First-principles data

Compound, Symmetry, Functional, Ca 3d partial density of states at the Fermi level per eV per Ca atom, Pd 4d partial density of states at the Fermi level per eV per Pd atom, Sn 5s partial density of states at the Fermi level per eV per Sn atom, Sn 5p partial density of states at the Fermi level per eV per Sn atom
orthorhombic intermetallic Ca3Pd6Sn5, Pmmn, r²SCAN, 0.31, 0.26, 0.053, 0.54